Q: What does PBEsol on HSE06 geometries give for a Li atom occupying a Zn lattice site complexed with a Zn monovacancy in zinc oxide (charge -1, spin 1, about C1 symmetry, nucleus: Zn with 4 O at 1.95 to 1.97 Å, 1.97 Å from the atom with the most spin, the higher in isotropic coupling's size of 2 such)?
A: The eQV_zz/h (⁶⁷Zn) is 10.5 MHz and the N↑ − N↓ in the atom's Voronoi cell is 0.017 electrons.

Task: estimate the r²SCAN on HSE06 geometries result for Zn on La's site in hexagonal La2O3 in P-3m1 (charge -2, spin 1/2, about Cs symmetry, nucleus: Zn with 3 O at 2.13 to 2.14 Å, part of the defect and with the most spin) (remark: this charge is never the stable one).
Answer: eQV_zz/h (⁶⁷Zn) 6.19 MHz and N↑ − N↓ in the atom's Voronoi cell 0.474 electrons

Task: estimate the r²SCAN on HSE06 geometries result for Li on Zn's site next to Li on Zn's site in InGaZnO4 in P2/m (Ga and Zn ordered in rows, charge -1, spin 1/2, about Cs symmetry, nucleus: Zn with 4 O at 1.96 to 2.03 Å, 4.11 Å from the atom with the most spin, mean of 2 alike).
Answer: eQV_zz/h (⁶⁷Zn) -7.75 MHz and N↑ − N↓ in the atom's Voronoi cell 0.002 electrons

Task: estimate the DD-PBE0 on HSE06 geometries result for a N atom occupying an O lattice site complexed with a Zn atom occupying a Sn lattice site in rutile tin dioxide (charge 0, spin 1/2, about C1 symmetry, nucleus: Zn with 5 O at 1.92 to 2.22 Å, part of the defect, 2.46 Å from the atom with the most spin).
Answer: eQV_zz/h (⁶⁷Zn) 16.9 MHz and N↑ − N↓ in the atom's Voronoi cell 0.013 electrons

Task: estimate the DD-PBE0 on HSE06 geometries result for a Cd atom occupying a Ga lattice site complexed with a Zn atom occupying a Ga lattice site in gallium phosphide (charge -1, spin 1/2, about Cs symmetry, nucleus: Zn with 4 P at 2.34 to 2.39 Å, part of the defect, 2.36 Å from the atom with the most spin).
Answer: eQV_zz/h (⁶⁷Zn) 12.0 MHz and N↑ − N↓ in the atom's Voronoi cell 0.027 electrons

Q: What does r²SCAN on HSE06 geometries give for In on Ga's site next to Zn on Ga's site in beta-Ga2O3 in C2/m (charge 0, spin 1/2, on the Ga site with 4 O at a mean 1.84 Å and the Ga site with 6 O at a mean 2.00 Å, about Cs symmetry, nucleus: Zn with 4 O at 1.88 to 2.02 Å, part of the defect, 2.02 Å from the atom with the most spin)?
A: The eQV_zz/h (⁶⁷Zn) is 26.7 MHz and the N↑ − N↓ in the atom's Voronoi cell is 0.042 electrons.

Q: What does PBEsol on HSE06 geometries give for N on O's site next to Zn on Al's site in alpha-Al2O3 in R-3c (charge 0, spin 1, about C1 symmetry, nucleus: Zn with 5 O at 1.91 to 2.22 Å and 1 N at 2.28 Å, part of the defect, 2.28 Å from the atom with the most spin)?
A: The eQV_zz/h (⁶⁷Zn) is 22.7 MHz and the N↑ − N↓ in the atom's Voronoi cell is 0.065 electrons.